DFT results

formula, case, functional, remark, result
the reactant complex of the gas-phase protolysis Rh(C2H4)2Cp + HCOOH → Rh(C2H4)2(HCOO) + CpH, singlet, ωB97X-D3(BJ), -, H-C bond distance (bond that forms during the reaction) 2.68 Å; Mayer bond index of the H-C bond that the reaction creates 0.00
product complex of the gas-phase protolysis Ir(EtCp)(chd) + CH3OH → Ir(CH3O)(chd) + EtCpH, "singlet; EtCpH: 1-ethylcyclopentadiene, chd: 1,3-cyclohexadiene", ωB97X-D3(BJ), -, H-C bond distance (bond that forms during the reaction) 1.10 Å; Mayer bond index of the H-C bond that the reaction creates 0.93
the product complex of the gas-phase protolysis Ni(CH2CHCH2)Cp + HCOOH → Ni(HCOO)Cp + CH3CHCH2, singlet, ωB97X-D3(BJ), -, H-C bond distance (bond that forms during the reaction) 1.10 Å; Mayer bond index of the H-C bond that the reaction creates 0.95
transition structure for RuO₂(HCOO)(OH) formation by gas-phase addition of HCHO to RuO₄, singlet path, ωB97X-D3(BJ), spin-contaminated, breaking hydrogen–carbon bond distance 1.24 Å; bond order (Mayer) of the H–C bond undergoing cleavage 0.64; H···O separation in the nascent bond 1.37 Å; Mayer's bond order for the nascent hydrogen-oxygen bond 0.32; C···O separation in the nascent bond 2.41 Å; Mayer's bond order for the nascent carbon-oxygen bond 0.12
the transition state of the gas-phase protolysis SiH(CH3)3 + HCl → SiHCl(CH3)2 + CH4, singlet path, ωB97X-D3(BJ), -, H···C separation in the nascent bond 1.24 Å; Mayer's bond order for the nascent hydrogen-carbon bond 0.52
transition state of the gas-phase reaction Hf(CH3)2Cp2 + Si(OH)(CH3)(OSiH3)2 → Hf(OSi(CH3)(OSiH3)2)(CH3)Cp2 + CH4, singlet path; second reactant: a molecular model of a silanol beside a methyl; surface modeled: a low-k organosilicate, ωB97X-D3(BJ), -, H···C separation in the nascent bond 1.57 Å; Mayer's bond order for the nascent hydrogen-carbon bond 0.29
reactant complex of the gas-phase reaction Mo(MeCp)(CO)2(NO) + Si(OH)4 → Mo(OSi(OH)3)(CO)2(NO) + MeCpH, "singlet; second reactant: a molecular model of a silanol, in a model with no Si-H; surface modeled: silica; MeCpH: 1-methylcyclopentadiene", ωB97X-D3(BJ), -, H-C bond distance (bond that forms during the reaction) 3.94 Å; Mayer bond index of the H-C bond that the reaction creates 0.00
gas-phase reaction MoH2Cp2 + Si(NH2)4 → MoH2(NHSi(NH2)3)Cp + CpH, second reactant: a molecular model of an amino group; surface modeled: silicon nitride, ωB97X-D3(BJ), -, length of the newly formed H–C bond in the second product 1.11 Å; Mayer bond order of the new H-C bond in the second product 0.92
the transition state of the gas-phase protolysis Ru(EtCp)2 + N2H4 → Ru(NH2NH)(EtCp) + EtCpH, singlet path; EtCpH: 1-ethylcyclopentadiene, ωB97X-D3(BJ), -, H···C separation in the nascent bond 1.41 Å; Mayer's bond order for the nascent hydrogen-carbon bond 0.52
the product complex of the gas-phase silylation Pt(CH3)3Cp + SiH4 → Pt(SiH3)(CH3)3 + CpH, singlet, ωB97X-D3(BJ), -, H-C bond distance (bond that forms during the reaction) 1.10 Å; Mayer bond index of the H-C bond that the reaction creates 0.92
transition state of the gas-phase protolysis NiCp2 + HI → NiCpI + CpH, triplet path, ωB97X-D3(BJ), -, H···C separation in the nascent bond 1.91 Å; Mayer's bond order for the nascent hydrogen-carbon bond 0.11
reactant complex of the gas-phase reaction Hf(CH3O)(MeCp)2(CH3) + Si(OH)(NH2)3 → Hf(OSi(NH2)3)(CH3O)(MeCp)(CH3) + MeCpH, singlet; second reactant: a molecular model of a silanol on nitride; surface modeled: silicon nitride; MeCpH: 1-methylcyclopentadiene, ωB97X-D3(BJ), -, H-C bond distance (bond that forms during the reaction) 3.07 Å; Mayer bond index of the H-C bond that the reaction creates 0.00
the transition state of the gas-phase reaction MoH2Cp2 + Si(NH2)4 → MoH2(NHSi(NH2)3)Cp + CpH, singlet path; second reactant: a molecular model of an amino group; surface modeled: silicon nitride, ωB97X-D3(BJ), "another of the model's groups binds in the highest saddle, which may lie too low", H···C separation in the nascent bond 1.32 Å; Mayer's bond order for the nascent hydrogen-carbon bond 0.57
transition state of the gas-phase protolysis Mo(CH2CHCH2)Cp(CO)2 + HCl → MoCpCl(CO)2 + CH3CHCH2, "singlet path, step 1 of 2", ωB97X-D3(BJ), -, H-C bond distance (bond that forms during the reaction) 1.28 Å; Mayer bond index of the H-C bond that the reaction creates 0.51
saddle point of the gas-phase Zn(C₂H₅)₂ + CH₃CH(CH₃)OH → Zn(CH₃CH(CH₃)O)(C₂H₅) + C₂H₆ protolysis step, singlet path, ωB97X-D3(BJ), -, H···C separation in the nascent bond 1.45 Å; Mayer's bond order for the nascent hydrogen-carbon bond 0.44
transition state of the gas-phase silylation CoCp2 + SiH4 → Co(SiH3)Cp + CpH, doublet path, ωB97X-D3(BJ), -, H···C separation in the nascent bond 1.52 Å; Mayer's bond order for the nascent hydrogen-carbon bond 0.40
transition state of the gas-phase reaction HfCpCl3 + SiH3NHSiH3 → Hf(N(SiH3)2)Cl3 + CpH, singlet path; second reactant: a molecular model of an imide bridge; surface modeled: silicon nitride, ωB97X-D3(BJ), "another of the model's groups binds in the highest saddle, which may lie too low", H···C separation in the nascent bond 1.35 Å; Mayer's bond order for the nascent hydrogen-carbon bond 0.55
the transition state of the gas-phase protolysis Rh(CH2CHCH2)3 + CH3OH → Rh(CH2CHCH2)2(CH3O) + CH3CHCH2, singlet path, ωB97X-D3(BJ), -, H···C separation in the nascent bond 1.34 Å; Mayer's bond order for the nascent hydrogen-carbon bond 0.59
transition state of the gas-phase protolysis CoCp(CO)2 + CH3OH → Co(CH3O)(CO)2 + CpH, triplet path, ωB97X-D3(BJ), -, H···C separation in the nascent bond 1.22 Å; Mayer's bond order for the nascent hydrogen-carbon bond 0.67
transition state of the gas-phase protolysis Rh(cod)Cp + CH3OH → Rh(CH3O)(cod) + CpH, "singlet path; cod: 1,5-cyclooctadiene", ωB97X-D3(BJ), -, H···C separation in the nascent bond 1.25 Å; Mayer's bond order for the nascent hydrogen-carbon bond 0.63
reactant complex of the gas-phase protolysis Ru(EtCp)(dmpd) + HCOOH → Ru(EtCp)(HCOO) + Hdmpd, "singlet; Hdmpd: 2,4-dimethyl-1,3-pentadiene, dmpd: 2,4-dimethylpentadienyl", ωB97X-D3(BJ), -, H-C bond distance (bond that forms during the reaction) 2.35 Å; Mayer bond index of the H-C bond that the reaction creates 0.03
transition state of the gas-phase protolysis CoCp(CO)2 + N2H4 → Co(NH2NH)(CO)2 + CpH, singlet path, ωB97X-D3(BJ), -, H···C separation in the nascent bond 1.46 Å; Mayer's bond order for the nascent hydrogen-carbon bond 0.51
transition structure for W(CH₃O)(OH)Cl₂ formation by gas-phase addition of CH₄ to WO₂Cl₂, singlet path, ωB97X-D3(BJ), -, breaking hydrogen–carbon bond distance 1.74 Å; bond order (Mayer) of the H–C bond undergoing cleavage 0.25; H···O separation in the nascent bond 1.03 Å; Mayer's bond order for the nascent hydrogen-oxygen bond 0.78; C···O separation in the nascent bond 1.90 Å; Mayer's bond order for the nascent carbon-oxygen bond 0.49
the transition state of the gas-phase protolysis Mo(CH2CHCH2)Cp(CO)2 + HCl → Mo(CH2CHCH2)Cl(CO)2 + CpH, singlet path, ωB97X-D3(BJ), -, H···C separation in the nascent bond 1.23 Å; Mayer's bond order for the nascent hydrogen-carbon bond 0.62